Computed values

pseudowollastonite-type strontium germanate (space group C2/c, No. 15) / DFT (r2SCAN) / electronic contribution to the dielectric constant from r2SCAN: 2.86
Mg₅CdS₆ (space group C2/m, No. 12) / DFT (r2SCAN) / electronic contribution to the dielectric constant from r2SCAN: 5.28